Calculated properties

According to DFT-PBEsol, Ho1 Ir1 Rh1 Si2 (space group No. 129) (remark: 4f levels left out) has a calculated band-gap energy of 0.00 eV.
At the rev-vdW-DF2 level, 6R-TaS2 (space group R3m) shows an E$_{form}$ of -1.12 eV per atom. Experiment gives TaS2 (phase not stated) a formation enthalpy of -354 kJ/mol, or -1.223 eV/atom (298.15 K).
According to VASP (PBEsol), Si grown at 1000 °C and doped with Ga to 10^19.8 cm⁻³ (remark: in holes, at the solubility limit) has a log10 of the doping limit in cm⁻³ of 20.06.
According to the study of doping limits (r2SCAN+rVV10, against HSE06's band edges), NiAs-type MgSe (space group No. 194) has an E$_{pin}$(p-type) − E$_{VBM}$ of -0.38 eV and an E$_{CBM}$ − E$_{pin}$ for n-type doping of 0.41 eV.
According to DFT-HSE06, B1 Ir1 O3 (space group No. 167) has a calculated band-gap energy of 3.56 eV.
According to r2SCAN+rVV10, hexagonal InGaO$_{3}$ has a crystallographic density D$_{x}$ of 6.76 g/cm^3, a formation energy with respect to competing phases of -5 meV/atom and a cohesive energy (E$_{coh}$) of 4.88 eV per atom.
According to DFT-r2SCAN, Br1 Cl1 Nb1 (space group No. 216) has a crystallographic density D$_{x}$ of 5.20 g/cm^3, a formation energy with respect to competing phases of 72 meV/atom and a cohesive energy (E$_{coh}$) of 4.20 eV per atom.
According to r2SCAN+rVV10, an Ac1 O4 Pa1(110) slab (space group No. 36) has a surface energy of 1.17 J m-2.
At the DFT-r2SCAN level, Al1 H2 O6 P2 Rb1 (space group No. 164) shows a V/N of 13.9 Å3/atom.
At the DFT-HSE06 level, PbYCuS3 (space group Pnma) shows a calculated band-gap energy of 2.49 eV.
According to r2SCAN+rVV10, a Ni3 Sb4 Th3(211) slab (space group No. 220) (nonmagnetic calculation) (remark: may be polar) has a surface energy of 1.57 J m-2.
At the DFT-PBE level, Ca2Pt (space group Pnnm) shows a magnetic moment of 0.00 Bohr magnetons per atom.
According to VASP (PBEsol with hybrid band edges), BAs with Be impurities at 10^18.87 cm⁻³, grown at 900 °C under conditions corresponding to 0.33 on a scale from anion-poor (0) to anion-rich (1) (remark: in holes, at the solubility limit) has a log10 of the doping limit in cm⁻³ of 19.22.
According to PBE phonon scattering with HSE06-matched bands in an energy-diffusion equation, GaP (thickness 1.7 um, dopant conc. 1E+15 cm-3) has an electron drift velocity at the breakdown field of 0.734 10⁷ cm/s.
At the VASP (PBEsol) level, ZnTe–MgTe alloy (5% MgTe) doped with P to 10^18 cm⁻³, grown at 500 °C, anion share 0.4 and a hydrogen partial pressure of 10^−1 bar, with a post-growth anneal at 450 °C (remark: an upper limit) shows a log10 of the compensating charge concentration in cm⁻³ of 12.
At the r2SCAN+rVV10 level, H2 Mo1 (space group No. 186) shows a crystallographic density D$_{x}$ of 7.89 g/cm^3, a formation energy with respect to competing phases of 48 meV/atom, a cohesive energy (E$_{coh}$) of 3.51 eV per atom and a Fermi-level density of states of 0.27 per eV per atom.